At the GGA-PBEsol level, Ag2SnSeTe2 (space group Cmc21) shows a ΔHf of -0.1 eV/atom.